[r2SCAN] Y4CPS2 (P2/m): color coordinate L* = 60, colour parameter a* = -4, b* value = 3, CIE 1976 a,b chroma = 5